DFT results

ZrOS(100) covered by PbS(100) was studied in r2SCAN+rVV10 with HSE06 band edges, where its valence band offset Ev(PbS) − Ev(ZrOS) equals 1.69 eV.
the a-Sr0.9Tb0.1O1.05/GaN interface was studied in dielectric-dependent PBE0 (remark: a learned potential made the glass; 4f levels left out), where its calculated insulator band gap equals 4.159 eV.
Within r2SCAN with HSE06 band edges, RhO2/β-Ga2O3(010) (remark: this method failed its lab check) is found to have a ΦBn of 1.83 eV and a ΦBp of 2.36 eV.
Within r2SCAN+rVV10, a Ni2Si(100)/Rb2SnCl6(100) junction is found to have a shortest film–substrate distance of 2.37 Å and an interface dipole potential step ΔV of 1.45 eV.
an AlInN2(110) [wurtzite (10-10)]/Rb2P3(111) junction was studied in r2SCAN+rVV10, where its ideal work of separation (W_sep) equals 0.75 J/m², its shortest film–substrate distance equals 1.73 Å and its interface dipole potential step ΔV equals 1.72 eV.
a LiZn(110)/Y3GaO6(110) junction was studied in r2SCAN+rVV10 (remark: this method failed a lab check: work of separation), where its ideal work of separation (W_sep) equals 1.19 J/m².
Within r2SCAN+rVV10, a triclinic HfZrO4(101) [baddeleyite (-101)]/SrF2(110) junction is found to have an ideal work of separation (W_sep) of 1.27 J/m², a shortest film–substrate distance of 2.09 Å and an interface dipole potential step ΔV of 1.84 eV.
a CuAl2(110)/LiI(100) junction was studied in r2SCAN+rVV10, where its shortest film–substrate distance equals 2.81 Å and its interface dipole potential step ΔV equals 0.55 eV.
Within r²SCAN, amorphous SiO2/largely crystalline HfO2 with an oxide layer of 75% Tb and 25% Ti (remark: a learned potential made the glass) is found to have a change in threshold voltage of -0.257 V, an additional thickness of 2.535 Å and an excess energy per cation over the crystalline oxide of -0.107 eV.
an a-SiO2/Si(111) junction, slab 2 of 3 was studied in r2SCAN+rVV10 (remark: not checked against measurements), where its out-of-plane optical permittivity ε∞,⊥ of the film equals 2.36.
P63/mmc V2AlC(0001) on Pnma GeSe(100) was studied in r2SCAN+rVV10 with HSE06 band edges (remark: this method failed a lab check: a barrier's change between two metals on one substrate), where its ΦBn equals 0.06 eV and its ΦBp equals 1.27 eV.
MgB7(001) covered by Pt3Te4(0001) was studied in r2SCAN+rVV10 with HSE06 band edges (remark: this method failed a lab check: a barrier's change between two metals on one substrate), where its ΦBn equals 0.52 eV and its ΦBp equals 1.63 eV.
P4mm BaTiO3(110) on Pna21 CdP2(100) was studied in r2SCAN+rVV10, where its ideal work of separation (W_sep) equals 0.88 J/m², its shortest film–substrate distance equals 2.21 Å and its interface dipole potential step ΔV equals -0.47 eV.
Within r2SCAN with HSE06 band edges, Zr2Ni/3C-SiC(110) (remark: this method failed its lab check) is found to have a ΦBn of 0.39 eV and a ΦBp of 1.83 eV.
Within r2SCAN with HSE06 band edges, YSn3/BAs(001) (remark: this method failed its lab check) is found to have a ΦBn of 0.88 eV and a ΦBp of 0.88 eV.
a LiZn(111)/trigonal La2O3(01-11) junction was studied in r2SCAN+rVV10, where its shortest film–substrate distance equals 1.81 Å and its interface dipole potential step ΔV equals 0.92 eV.
rhombohedral InSe(0001) covered by CaCl2(100) was studied in r2SCAN+rVV10 with HSE06 band edges, where its valence band offset Ev(CaCl2) − Ev(InSe) equals -3.45 eV and its conduction band offset Ec(CaCl2) − Ec(InSe) equals 2.48 eV.
Within r2SCAN+rVV10, a Nb2Se(001)/Bi12SiO20(110) junction (remark: this method failed a lab check: work of separation) is found to have an ideal work of separation (W_sep) of 0.86 J/m².
the a-Zn0.8Tm0.2O0.94N0.1/GaN interface was studied in r2SCAN with hybrid band edges (remark: a learned potential made the glass; 4f levels left out), where its valence band offset (hole barrier) equals 0.13 eV.
Within r2SCAN+rVV10, P6/mmm TaB2(0001) on R-3m Ba3P2O8(0001) (remark: this method failed a lab check: work of separation) is found to have an ideal work of separation (W_sep) of 0.47 J/m².
monolayer WSi2N4 in contact with NiTe2 was studied in r2SCAN+rVV10, where its work of separation without relaxation equals 0.286 J/m², its vertical distance between the monolayer and the surface equals 3.555 Å, its contact work function equals 4.670 eV and its VL shift on addition of the two-dimensional layer equals -0.234 eV.
amorphous La0.9Zn0.1O1.45 on Ga2AsP was studied in r2SCAN with hybrid band edges (remark: a learned potential made the glass; this method failed its lab check), where its conduction band offset (La0.9Zn0.1O1.45 relative to Ga2AsP) equals 1.378 eV and its valence band offset (hole barrier) equals 1.951 eV.
Within r2SCAN+rVV10 with HSE06 band edges, AlAs(110) covered by Th2N2Te(101) is found to have a valence band offset Ev(Th2N2Te) − Ev(AlAs) of 1.28 eV and a conduction band offset Ec(Th2N2Te) − Ec(AlAs) of 1.35 eV.
Within dielectric-dependent PBE0, the a-Al2O3/monolayer MoSe2 interface (remark: a learned potential made the glass; this method failed its lab check) is found to have a calculated insulator band gap of 7.250 eV.